First-principles data

[RPBE//rev-vdW-DF2] Co(iPr-amd)2 adsorbed on Co/Si-terminated CoSi(100), iPr-amd: N,N'-diisopropylacetamidinate (remark: the same calculation in rev-vdW-DF2 missed its lab check; close to its periodic image, so may depend on the cell's size; may be bound too weakly, as this method favours another spin): binding energy to the surface (negative if bound) = -0.25 eV, E_form using solid Co and CH4, NH3 and H2 gases as references = 18.19 eV
[optB88-vdW//rev-vdW-DF2] CH4 adsorbate on Al3Ta(110), Al-terminated (remark: the same calculation in rev-vdW-DF2 missed its lab check): binding energy to the surface (negative if bound) = -0.17 eV